DFT results

first intermediate of Ga–As bond scission in Ga(OH)₂(H₂O)-AsH₂ (GaAs cluster model) by HF in water, 2 further explicit waters, etchant at 1 mol/L, a path on which the metal first binds the new group; at this point: with the bond whole and a new group other than water on the metal / ωB97M-V/SMD//B3LYP-D4 / bond order (Wiberg) of the Ga–As linkage to the departing fragment: 0.99 / partial charge on the central Ga from IAO population analysis: 1.11 e / IAO charge q(As) of the leaving atom: -0.10 e / Wiberg bond index (WBI) for the new Ga-F bond: 0.51